DFT results

## 2H-MoTe2 (P63/mmc) with Sb on 2.08% of the Te sites (5.4×10²⁰ cm⁻³), bulk layered crystal, periodic array of neutral dopants, at the undoped r2SCAN+rVV10 lattice, no spin-orbit coupling
HSE06 on r2SCAN+rVV10 geometries results
remark: not checked against measurements
energy of the conduction valley at K relative to the band edge (undoped host): 0.176 eV
change on doping in the energy of the conduction valley at K relative to the band edge: 0.001 eV
depth of the valence valley at K below the valence band edge (undoped host): 0.052 eV
change on doping in the depth of the valence valley at K below the valence band edge: 0.053 eV

## NbAl3 (space group #139), Sb replacing Nb (Sb(Nb)), chemical-potential range limited by precipitation of the pure elements or by vacancies forming spontaneously, without other compounds as competing phases
DFT (r2SCAN) results
remark: not checked against measurements
solution energy (Nb-rich, Sb from bulk Sb): 5.61 eV
solution energy (Al-rich, Sb from bulk Sb): 3.68 eV

## Cl diffusion along the Σ9 (114)[1-10] symmetric tilt grain boundary in fcc Cu
DFT (r2SCAN) results
remark: this method missed its lab check
migration barrier of the pair of substitutional Cl and a vacancy on Cu sites (along [1-10]): 0.81 eV
migration barrier of the pair of substitutional Cl and a vacancy on Cu sites (along [22-1]): 1.19 eV
migration barrier of the Cl interstitial or interstitialcy (along [1-10]): 0.77 eV

## reaction SiH3N(CH3)2* → N(CH3)2* + SiH3* on Si-terminated PtSi(011) (axes b < a < c) precovered with 3.8 N(CH3)2 per nm², slab cell with a surface area of 1.58 nm²
harmonic transition-state theory on RPBE//rev-vdW-DF2 results
remark: any barrier to entering the layer is left out; may be too fast, as any rise to the separated fragments isn't counted
log10 of the reaction probability per collision from the gas (300 °C, if the layer doesn't block it): -24.7

## MoN (space group #62), diffusion of interstitial Na, axes b < c < a
DFT (r2SCAN) results
remark: not checked against measurements; the perfect host can distort, which makes this less sure
migration barrier (along [010]): 1.53 eV
migration barrier (in all three dimensions): 1.99 eV
solution energy at the highest saddle (against bulk Na): 9.70 eV
energy of the true interstitial above the lowest form, where it takes a host atom's site: 0.35 eV
migration barrier as a true interstitial, never resting on a host atom's site: 1.18 eV

## initially bare amorphous InGaZnO4, then modified (added HCl: 12.0 per nm²), recoil ejection of Ga(OH2) from the surface, kick along the outward normal to the group Ga(OH2) as a whole, which has 4 Ga-O bonds to the surface and whose Ga lies 6.90 Å below the highest atom, 1.16 nm² cell at 0 K, one trajectory after a recoil of 20.41 eV, the departing fragment being the kicked atoms with any ligands that hung on them, less any that have broken away
r2SCAN molecular dynamics results
remark: may be off, as the trajectory didn't conserve energy well; a learned potential made the glass
kinetic energy of the departing fragment along the normal (at 78.57 fs): 4.91 eV
kinetic energy of the departing fragment along the normal (at 95.56 fs): 2.38 eV
kinetic energy of the departing fragment along the normal (at 122.76 fs): 1.30 eV
kinetic energy of the departing fragment along the normal (at 147.21 fs): 3.09 eV
kinetic energy of the departing fragment along the normal (at 165.12 fs): 4.13 eV
kinetic energy of the departing fragment along the normal (at 180.3 fs): 4.95 eV

## gaseous BMe2(CH2Ph), name: (benzyl)dimethylborane
PBE0-D3(BJ)//ωB97X-D3(BJ) results
vertical ionization energy: 8.38 eV
adiabatic ionization energy: 8.10 eV

## H diffusion along the coincident-site Mo(110)/TiN(111) heterointerface (Ti-terminated TiN), 14:13 surface unit cells, twist angle 0.8°, in-plane strain in TiN of 0.2% and -2.7%
DFT (PBEsol) results
remark: the same calculation in r2SCAN missed its lab check; an idealized interface
activation energy including any defect formation (along [-111]): 0.66 eV
activation energy including any defect formation (along [1-12]): 0.66 eV
activation energy in the easiest direction minus the bulk's: 0.50 eV
activation energy in the easiest direction minus the bulk's, plus the segregation energy: -0.55 eV

## Zn on Hf's site near the interface of amorphous HfO2 on amorphous In3GaZn2O8, 2.0 Å into the amorphous HfO2 from interface 1, at a site bonded to 8 O, Fermi level at the VBM of amorphous In3GaZn2O8, against hcp Zn and hcp Hf
hybrid DFT (HSE06) results
remark: one site in one model; a hybrid's energy for a metal is a doubtful reference; not checked against measurements
formation energy (charge +1): 8.00 eV

## bare p(2×2)-reconstructed Si(100) with tilted dimers, reaction Zr(NEtMe)4 → Zr(NEtMe)3* + NEtMe* (dissociative adsorption), A_cell = 1.18 nm²
r2SCAN+rVV10 results
remark: crowded by its periodic images; the saddle covers only a later part of the step
zero-point correction to the activation barrier (from the adsorbed state): 0.00 eV
zero-point correction to the transition-state energy (relative to the separated reactants): 0.05 eV

## the aqueous oxidation of the Si-Si bond of SiH3-SiH3 (a cluster model of silicon) by H2O2, 4 further explicit waters, etchant at 1 mol/L, an alternative to the lowest path found, multistep oxidation
PBE0-D3(BJ)/SMD//B3LYP-D4 results
remark: this method missed its lab check
Gibbs energy barrier at 25 °C (largest rise from the reactants or any minimum reached first): 112.1 kJ/mol

## germanium–chlorine bond cleavage in Ge(OH)3-Cl by H3PO4 under aqueous conditions, explicit solvation by 3 further H2O, 1 mol dm⁻³ etchant, by an associative mechanism
PBE0-D3(BJ)/SMD//B3LYP-D4 results
remark: this method missed its lab check
Gibbs energy of the first intermediate relative to the separated reactants (adduct, 25 °C): -1.6 kJ/mol

## bare Ru(0001) surface, N atom (bonded to 2 C and W, and to Ru of the surface) of intact adsorbed W(NtBu)2(NMe2)2, surface coverage 0.63 nm⁻²
r2SCAN ΔSCF on r2SCAN+rVV10 geometries results
remark: not checked against measurements; partly dissociated, with a bond stretched by over 18%; at best metastable, as a reacted form is lower
core-level N 1s binding-energy shift (relative to N bonded to 2 C and W in gaseous W(NtBu)2(NMe2)2, after adding the adsorbate-free surface's work function): -0.26 eV
initial-state part of the N 1s shift (relative to N bonded to 2 C and W in gaseous W(NtBu)2(NMe2)2, after adding the adsorbate-free surface's work function): 1.97 eV
final-state (screening) part of the N 1s shift (relative to N bonded to 2 C and W in gaseous W(NtBu)2(NMe2)2, after adding the adsorbate-free surface's work function): -2.23 eV

## the first transition state in the aqueous cleavage of the Si-O bond of Si(OSiH3)2(OH)-OH (a cluster model of SiO2) by OH⁻, 3 further explicit waters, etchant at 1 mol/L, associative path; at this point: Si-O forms and H transfer
ωB97M-V/SMD//B3LYP-D4 results
Si-O Wiberg bond order (bond to the leaving group): 0.73
intrinsic atomic orbital charge on the central Si: 1.88 e
intrinsic atomic orbital charge on the leaving O: -0.90 e
Si-O Wiberg bond order (forming bond): 0.21

## fluorinated monoclinic HfO2(001), with 7.6 bridging F per nm², then modified (added HF: 0.9 per nm²), recoil ejection of HfF3 from the surface, single trajectory, E_recoil = 11.89 eV, HfF3 with its bridging ligands kicked collectively along the outward normal, 4 Hf–O + 2 F–Hf bonds to the surface, Hf depth 1.74 Å below the top atom, cell area 1.06 nm², 0 K, leaving fragment = kicked atoms + ligands still attached − any lost
r2SCAN molecular dynamics results
remark: may be off, as the trajectory didn't conserve energy well
magnetic moment within the departing fragment's atomic spheres (at 218.21 fs): 0.00 μB
magnetic moment within the departing fragment's atomic spheres (at 300.71 fs): 0.00 μB
magnetic moment within the departing fragment's atomic spheres (at 419.23 fs): 0.00 μB

## amorphous In-Ga-Zn-O (In:Ga:Zn = 3:1:1), In atom (with a share of the trapped electrons; neighbours O at 2.21, 2.23, 2.29 and 2.42 Å; nearest metal In at 3.22 Å; 1.77 Å from the defect) at an O vacancy (charge 0; the missing O was bonded to 4 In; nearest metals In at 1.8 Å, In at 2.1 Å, In at 2.4 Å, In at 2.6 Å and In at 3.8 Å)
HSE06 ΔSCF on r2SCAN geometries results
remark: not checked against measurements; a learned potential made the glass
core-level In 3d binding-energy shift (relative to its element's mean in the defect-free film): -0.17 eV